rhombohedral PbVO2 (R-3m), spins up-up-down-down by DFT-HSE06 (remark: doubtful) => relative energy (FM start = 0) -50.01 meV per V atom
cubic vanadium(III) fluoride (VF3) (Pm-3m), spins 90° spiral by DFT-HSE06 (remark: doubtful: the cells may be in different spin or electronic states, so their differences needn't come from the stated change) => relative energy (FM start = 0) -89.48 meV per V atom
rutile vanadium dioxide, spins up-down-up-down by DFT-PBEsol => relative energy (FM start = 0) 60.21 meV per V atom, average DOS within approximately ±0.4 eV of the Fermi level 0.835 states/eV per atom